DFT results

tetragonal GaAl₂N₃(100) surface (I-4m2), 7.8 Å thin film by TM => IP 5.46 eV